Calculated properties

Q: What does r2SCAN+rVV10//rev-vdW-DF2 give for the bond-breaking step CH3OH* → CH3O* + hydrogen adatom on rhodium (211) with a preadsorbed CH2CHCH2 density of 2.8 nm⁻² (supercell area of 1.07 nm²) (remark: not checked against measurements; the slab's lower magnetic state isn't used)?
A: The ΔE_rxn (species adsorbed separately) is -0.33 eV.

Q: What does RPBE//rev-vdW-DF2 give for the reaction Ru(CH3C(CH2)CHC(CH2)CH2)(dmpd)* → Ru(dmpd)* + CH3C(CH2)CHC(CH2)CH2* on Ru(10-15) (dmpd: 2,4-dimethylpentadienyl) (remark: this method puts whole depositions too far uphill)?
A: The ΔE_rxn (species adsorbed separately) is -1.14 eV.